Computed values

When the reaction Ir(acac)3* + O* → Ir(CH3C(O)CC(CH3)O)(acac)2* + OH* on Ir(211) precovered with 5.5 O per nm² (1.82 nm² cell, acac: acetylacetonate) is calculated with RPBE//rev-vdW-DF2 (remark: the layer rearranges into a higher form than its reference, and a lower one may exist; the search may have missed a lower arrangement of the layer), the Ea relative to separately adsorbed reactants is 1.10 eV. We ran PBE0-D3(BJ)//ωB97X-D3(BJ) on the product complex of the gas-phase silylation Rh(Me-amd)(CO)2 + Si2H6 → Rh(SiH3)(CO)2 + SiH3N(C(CH3)(NCH3))(CH3) (singlet; Me-amd: N,N'-dimethylacetamidinate) (remark: not checked against measurements) and found that its enthalpy change from the free reactants at 298 K is -88.5 kJ mol⁻¹.